Computed values

With DFT (r2SCAN), we obtain for Sr3In2O6 (R-3c) a magnetization M of 0.00 μB per atom.

Calculations on tetragonal Cu₂SeS (I-42d) with DFT (r2SCAN) yield a magnetization M of 0.00 μB per atom.

Calculations on Ba4SbI5 (Immm) with HSEsol yield a magnetization M of 0.00 μB per atom.

With DFT (r2SCAN), we obtain for cubic Rh₂ZnTe (Fm-3m) a magnetization M of 0.00 μB per atom.

Calculations on tetragonal Fe₁₅Al₃₂ (P4/mmm) with DFT (r2SCAN) (remark: the magnetic order is undecided) yield a magnetization M of 0.03 μB per atom.

With DFT (PBEsol), we obtain for cubic MgPdIn (F-43m) a magnetization M of 0.00 μB per atom.

With DFT (r2SCAN), we obtain for orthorhombic NaMgSbO₄ (Pbcn) a magnetization M of 0.00 μB per atom.

With DFT (r2SCAN), we obtain for monoclinic Ba₂Y₃Si₂O₉(BO₃) (P2₁/m) a magnetization M of 0.00 μB per atom.